Computed values

Measurements on SrBi2Ta2O9 (Cmc21) at ambient pressure find a band gap of 3.94 eV (photoconductivity). AM05 gives SBT (SrBi2Ta2O9) [I4/mmm] (at 6 GPa) a calculated smallest direct gap of 2.466 eV.
GGA-PBEsol predicts that CuSn3 [Pm-3m] has a density of states within about 0.2 eV of the Fermi level of 0.442 states/eV per atom.
r²SCAN gives IrMoO5 [Amm2] (-2.4% biaxial strain in the (001) plane) a density of states within about 0.2 eV of the Fermi level of 0.230 states/eV per atom and a mean in-plane stress, positive in tension of -15.53 GPa.
DFT-LDA gives Li8PbO6 [R-3] a mean electron mass of 0.70 electron masses.
GGA-PBEsol gives MoN2Ti [P-6] (+1.6% biaxial strain in the (0001) plane, other dimensions held) a density of states within about 0.4 eV of the Fermi level of 0.306 states/eV per atom, an energy relative to the unstrained cell of 11.05 meV/atom and a mean in-plane stress, positive in tension of 10.71 GPa.
rSCAN gives HfWCN [P3m1] a density of states within about 0.2 eV of the Fermi level of 0.359 states/eV per atom and a mean Fermi velocity of 3.682 10⁵ m/s.
rev-vdW-DF2 gives MoTe4W [P-3m1] (+2% biaxial strain in the (0001) plane, other dimensions held) a mean distance to the nearest neighbour of 2.748 Å, a shortest distance from W to its first shell of neighbours of 2.750 Å and a longest distance from W to its first shell of neighbours of 2.750 Å.
GGA-PBEsol gives H4Na2Pt [I4/mmm] (-1.5% biaxial strain in the (100) plane) (remark: doubtful) a hole mass (harmonic mean over directions) of 1.951 m_e.